Simulation summary

HfAl₇ (space group Fm3̄m) / DFT (PBEsol) / near-Fermi-level density of states (DOS, window half-width ≈ 0.2 eV) 0.539 states/eV per atom / Hill-averaged shear modulus G_H 42.57 GPa / Hill Young's modulus E_H 110.9 GPa / elastic tensor component C11 137.7 GPa / elastic tensor component C12 71.97 GPa / elastic tensor component C44 50.60 GPa
MgY₂GeN₄ (space group I4̄2m) / evGW@r2SCAN / theoretical energy gap 2.2 eV